Calculated properties

Q: What does PBEsol+DMFT at 600 K with a fixed double counting, paramagnetic give for orthorhombic FeTaSi (space group #62) (double counting: fixed, kelvin: 600)?
A: The paramagnetic DMFT band gap is 0.0 eV, the DMFT quasiparticle mass enhancement m*/m_b is 2.2, the Sommerfeld coefficient γ per formula unit from DMFT is 21.7 mJ/(mol K²), the maximum single-axis long-lived local moment of the paramagnetic phase from DMFT is 0.9 μB and the largest unscreened (instantaneous) local moment along one axis within DMFT is 1.90 μB.